{"compound": "AlLa₅Si₂O₁₃", "space_group": "Pm", "method": "r2SCAN", "bulk modulus K [GPa]": 129}
{"compound": "SnKSb", "space_group": "P6₃mc", "method": "r2SCAN", "lattice thermal conductivity along the a axis at 300 K from the Boltzmann transport equation with r2SCAN [W/m·K]": 2.66, "component of the lattice thermal conductivity tensor along b at 300 K (DFT-r2SCAN, BTE) [W/m·K]": 2.66, "c-axis lattice thermal conductivity at 300 K from the Boltzmann transport equation with r2SCAN [W/m·K]": 1.36, "mean free path above which phonons carry half of the heat at 300 K (Boltzmann transport, r²SCAN) [nm]": 33.8, "average LTC at 300 K excluding isotope scattering, from r2SCAN Boltzmann transport calculations [W/m·K]": 2.25, "four-phonon (4ph) share of scattering among the phonons responsible for heat transport at 300 K from the Peierls–Boltzmann equation in r2SCAN [%]": 17.1}
{"compound": "Ca2Cu(PO4)2", "space_group": "P-1", "method": "r2SCAN+U+rVV10", "ΔEf [eV atom⁻¹]": -2.74}
{"compound": "Be₃ZnTe₄", "space_group": "R3m", "method": "Boltzmann equation in r2SCAN", "off-diagonal share of the lattice thermal conductivity at 300 K from r2SCAN Boltzmann transport [%]": 0.51, "κL anisotropy (max/min) at 300 K from the r²SCAN phonon BTE": 1.70, "minimum over directions of the lattice thermal conductivity κl at 300 K from r2SCAN Boltzmann transport [W/m·K]": 16.30, "average frequency-normalised phonon linewidth at 300 K (Boltzmann transport, r2SCAN) [%]": 0.51, "avg. lattice thermal conductivity (LTC) at 300 K with the r2SCAN meta-GGA [W/m·K]": 23.9}
{"compound": "PbSb2O6-type calcium metaantimonate", "space_group": "P3̄1m", "method": "Boltzmann equation in r2SCAN", "off-diagonal share of the lattice thermal conductivity at 300 K from r2SCAN Boltzmann transport [%]": 1.72, "κL anisotropy (max/min) at 300 K from the r²SCAN phonon BTE": 2.56, "minimum over directions of the lattice thermal conductivity κl at 300 K from r2SCAN Boltzmann transport [W/m·K]": 6.28, "average frequency-normalised phonon linewidth at 300 K (Boltzmann transport, r2SCAN) [%]": 0.85, "avg. lattice thermal conductivity (LTC) at 300 K with the r2SCAN meta-GGA [W/m·K]": 12.8}
{"compound": "CdHg₃Se₄", "space_group": "Pmn2₁", "method": "r2SCAN+rVV10", "ΔEf [eV atom⁻¹]": -0.35}
{"compound": "SnNi₄", "space_group": "Imma", "system": "(121) surface plane", "method": "r2SCAN", "vacuum work function [eV]": 4.72}
{"compound": "Sn₂Rh₃", "space_group": "P3̄m1", "method": "the bands' velocities (r2SCAN, with PBEsol's spin-orbit correction)", "unscreened plasma frequency (r2SCAN, spin-orbit corrected where applicable) [eV]": 4.18}
{"compound": "ilmenite CdSnO3", "space_group": "R-3", "method": "Boltzmann equation in the hybrid HSE06", "coherence fraction κC/κL at 300 K (HSE06, BTE) [%]": 3.44, "ratio of κL along the most conductive direction to that along the least conductive at 300 K (Boltzmann transport, HSE06)": 1.45, "min. principal κL (300 K, BTE, HSE06) [W/m·K]": 5.75, "mode-averaged relative phonon linewidth ⟨Γ/ω⟩ (HSE06 + BTE, 300 K) [%]": 1.78, "average lattice thermal conductivity at 300 K (HSE06) [W/m·K]": 7.47}
{"compound": "AlInZnS₄", "space_group": "R3m", "method": "HSE06", "calculated bandgap [eV]": 1.47}
{"compound": "A15 PtMo₃", "space_group": "Pm3̄n", "method": "r2SCAN", "shear modulus of elasticity [GPa]": 90, "elastic modulus (E) [GPa]": 244}
{"compound": "BiNdO₂Cl₂", "space_group": "P4/nmm", "system": "temperature: 300", "method": "HSE06+D3", "c-axis κl at T = 300 K obtained by solving the BTE at the HSE06 level [W/m·K]": 1.00}
{"compound": "MgZrB₂O₆", "space_group": "R3̄", "method": "r2SCAN", "ΔEf [eV atom⁻¹]": -3.04}
{"compound": "AgCu2SbSe4", "space_group": "I-4", "method": "r2SCAN", "bulk modulus K [GPa]": 60}
{"compound": "Ba9Ge4O", "space_group": "I4/m", "method": "r2SCAN", "r2SCAN λep at a hole doping of 0.1 h⁺/atom": 0.66, "r2SCAN ωln for hole doping of 0.1 per atom [meV]": 7.4, "r2SCAN superconducting transition temperature from anisotropic theory with 0.1 holes per atom [K]": 2.7, "r2SCAN-calculated critical temperature for superconductivity at a hole doping level of 0.1 per atom [K]": 2.4}
{"compound": "TbRbTe₂", "space_group": "R3̄m", "method": "r2SCAN", "lattice thermal conductivity along the a axis at 300 K from the Boltzmann transport equation with r2SCAN [W/m·K]": 2.66, "component of the lattice thermal conductivity tensor along b at 300 K (DFT-r2SCAN, BTE) [W/m·K]": 2.66, "c-axis lattice thermal conductivity at 300 K from the Boltzmann transport equation with r2SCAN [W/m·K]": 1.62, "mean free path above which phonons carry half of the heat at 300 K (Boltzmann transport, r²SCAN) [nm]": 14.7, "average LTC at 300 K excluding isotope scattering, from r2SCAN Boltzmann transport calculations [W/m·K]": 2.34, "four-phonon (4ph) share of scattering among the phonons responsible for heat transport at 300 K from the Peierls–Boltzmann equation in r2SCAN [%]": 12.8}
{"compound": "MgHf3N4", "space_group": "Pm-3m", "method": "r2SCAN", "lowest principal value of ρe-ph at 300 K from the r2SCAN functional [uOhm cm]": 16.17, "resistivity anisotropy ρ_max/ρ_min (r2SCAN)": 1.00, "phonon contribution to the resistivity at 77 K (Ziman formula, r2SCAN meta-GGA) [uOhm cm]": 1.96, "r2SCAN relative temperature coefficient of the electron-phonon resistivity, d(ln ρ)/dT, at 300 K [% per K]": 0.425, "τ_Drude (300 K, r2SCAN) [fs]": 6.7, "plasma energy ħω_p (r2SCAN) [eV]": 6.70}
{"compound": "LiYPdGe2", "space_group": "I-4m2", "system": "(102) surface", "method": "r2SCAN", "surface energy per unit area [J/m²]": 1.26}
{"compound": "Cu₆La₂Ca", "space_group": "P6/mmm", "method": "r2SCAN", "shear modulus of elasticity [GPa]": 16, "elastic modulus (E) [GPa]": 46}
{"compound": "CrDy₃O₆", "space_group": "R3̄", "system": "temperature: 300, grain: 50, mass of: Dy, mass: 40.0", "method": "Boltzmann equation in r2SCAN+U, with Dy's mass set to 40", "remark": "without scattering by spins", "Tr(κph)/3 at T = 300 K from the phonon Boltzmann equation at the r2SCAN+U level, with one atomic species assigned a different mass [W/m·K]": 16.72, "lattice thermal conductivity along the most conductive direction at 300 K from the Boltzmann transport equation (r2SCAN+U, atomic mass of one element changed) [W/m·K]": 17.51, "lattice thermal conductivity along the least conductive direction at 300 K (BTE, r2SCAN+U, atomic mass of one element modified) [W/m·K]": 15.14, "lattice thermal conductivity anisotropy ratio κ_max/κ_min at 300 K (BTE, r2SCAN+U, one element's mass changed)": 1.16, "r2SCAN+U BTE mean phonon thermal conductivity κph at 300 K with no isotope disorder and the mass of one element substituted [W/m·K]": 16.78, "κ_lat(300 K) along the a axis from the BTE with r2SCAN+U force constants and mass substitution on one element [W/m·K]": 17.51}
{"compound": "In₂Mg₃Se₆", "space_group": "R3", "system": "(101̄0) surface plane", "method": "r2SCAN", "surface energy per unit area [J/m²]": 0.48}
{"compound": "SnHf₂", "space_group": "Pnma", "system": "(011) surface plane", "method": "r2SCAN", "surface energy per unit area [J/m²]": 1.59}
{"compound": "CoBaTeO₆", "space_group": "P312", "system": "start: r²SCAN", "method": "spin-polarised G₀W₀@r2SCAN (with r2SCAN+U's spin-orbit coupling added)", "r2SCAN+G0W0 band gap with SOC [eV]": 2.00, "energy separation between spin-up and spin-down conduction band minima from single-shot GW on r2SCAN with SOC [eV]": 0.00, "energy of the lowest unoccupied d level above the conduction band minimum (G0W0 on r2SCAN, with SOC) [eV]": 0.00}
{"compound": "V3AsN", "space_group": "Cmcm", "method": "PBEsol", "total magnetic moment per atom [μ_B/atom]": 0.00}